{"compound": "Ca₃Lu₃As₂PS₃", "space_group": "No. 8", "method": "r2SCAN+D3(BJ)", "enthalpy of formation [eV atom⁻¹]": -2.1}